* gaseous RuH2Cl, name: chlorodihydridoruthenium: CCSD(T)//ωB97X-D3(BJ) (remark: not checked against measurements; a species has a lower, rearranged form; a ground state's spin is unsure) adiabatic ionization energy (the cation is rearranged) 8.19 eV
* gaseous Ga(CH2Ph)Cl2, name: (benzyl)dichlorogallium: B2GP-PLYP-D3(BJ)//ωB97X-D3(BJ) (remark: not checked against measurements) adiabatic ionization energy 8.48 eV, adiabatic electron affinity 1.36 eV, anion vertical detachment energy 2.52 eV
* gaseous IrClBr3, name: tribromochloroiridium: ωB97M-V//ωB97X-D3(BJ) (remark: not checked against measurements; a ground state's spin is unsure) adiabatic ionization energy 9.02 eV, adiabatic electron affinity 4.64 eV
* gaseous NMe2, name: dimethylaminyl radical: ωB97M-V//ωB97X-D3(BJ) (remark: a ground state's spin is unsure; the ion is taken intact, though it has a lower isomer) adiabatic ionization energy 8.82 eV